At the vdW-DF-cx level, BaAlSnH (space group P3m1, trigonal) shows a me* of 0.36 m0.

According to r2SCAN meta-GGA, Ga2Si2O7 (space group P2_1/c, monoclinic) has a me* of 0.40 m0.

At the r2SCAN+rVV10 level, In2GaAlS6 (space group C2/c, monoclinic) shows a me* of 0.66 m0.

According to r2SCAN meta-GGA, Sc4AlInN6 (space group Cmmm, orthorhombic) (remark: doubtful) has a me* of 0.31 m0.